{"formula": "CdZnHg2Te4", "sg": "P-42m", "case": "+1% uniaxial strain along [001]", "xc": "DFT-PBEsol", "volume [Å³/atom]": 32.9}
{"formula": "cubic CdSnGa4O8", "sg": "F-43m", "xc": "MACE-MPA-0 (machine-learned potential)", "volume [Å³/atom]": 12.3}